Simulation summary

[BLYP] trigonal TiCu2F8 [P-3m1]: net magnetic moment μ = 0.08 Bohr magnetons per atom
[HISS] tetragonal gadolinium ditelluride [P4/nmm], (100) surface plane, 8.8 Å film: net magnetic moment μ = 2.33 Bohr magnetons per atom
[LDA] tetragonal MgVCo2 [P4/mmm]: net magnetic moment μ = 0.24 Bohr magnetons per atom
[r2SCAN] tetragonal antiperovskite Cr3NAs: net magnetic moment μ = 0.72 Bohr magnetons per atom